{"compound": "magnesium-doped GaP (dopant concentration 2×10¹⁶/cm³, strain +0.44%)", "method": "VASP (r2SCAN)", "remark": "the next with an even envelope", "spacing to the next energy level [meV]": 25.4}
{"compound": "Ga-doped Si with a dopant concentration of 4×10¹⁴/cm³ and +0.32% strain", "method": "VASP (r2SCAN)", "remark": "the next with an even envelope", "spacing to the next energy level [meV]": 23.6}